{"formula": "orthorhombic IrPt3", "sg": "Cmmm", "xc": "DFT-PBEsol", "near-Fermi-level density of states (DOS, window half-width ≈ 0.2 eV) [states/eV per atom]": 1.572, "mean magnitude of the group velocity on the Fermi surface [10⁵ m/s]": 3.479, "intraband plasma frequency ωp (isotropic average) [eV]": 7.341, "direction-averaged ρλ [10⁻¹⁶ Ω m²]": 4.446}
{"formula": "rhombohedral In2TeSe", "sg": "R3m", "xc": "MACE-MPA-0+D3(BJ) (machine-learned potential)", "single-crystal elastic constant C44 [GPa]": 7.55, "Poisson's ratio (Voigt–Reuss–Hill average)": 0.294}